| Compound | Symmetry | Method | Result |
|---|---|---|---|
| YZr2Cu4Ge4 | Immm | r2SCAN | Cu–Ge nearest-neighbor distance 2.43 Å; Y–Ge nearest-neighbor distance 2.88 Å; Zr–Ge nearest-neighbor distance 2.89 Å |
| Er₂OS₂ | P2₁/c | r2SCAN | Er–O nearest-neighbor distance 2.22 Å; Er–S nearest-neighbor distance 2.70 Å |
| Cs₂Na₂P₂S₆ | C2/m | r2SCAN+rVV10 | P–S nearest-neighbor distance 2.03 Å; Na–S nearest-neighbor distance 2.73 Å; Cs–S nearest-neighbor distance 3.49 Å |
| Ti4Mn2Ge5 | Ibam | r2SCAN | Mn–Ge nearest-neighbor distance 2.49 Å; Ti–Ge nearest-neighbor distance 2.52 Å; minimum Ge–Ge interatomic distance 2.55 Å |
| La₄CuNiO₈ | C2/m | r2SCAN+U | Cu–O nearest-neighbor distance 1.88 Å; Ni–O nearest-neighbor distance 1.92 Å; La–O nearest-neighbor distance 2.28 Å |
| Hf₃Zr₂Rh₂ | C2/m | r2SCAN | Hf–Rh nearest-neighbor distance 2.65 Å; Zr–Rh nearest-neighbor distance 2.81 Å |
| CoRh₂Ga₈ | C2/m | r2SCAN | Co–Ga nearest-neighbor distance 2.35 Å; Rh–Ga nearest-neighbor distance 2.59 Å |
| AgCu2NiCl6 | R-3 | r2SCAN+U | Cu–Cl nearest-neighbor distance 2.21 Å; Ni–Cl nearest-neighbor distance 2.42 Å; Ag–Cl nearest-neighbor distance 2.73 Å |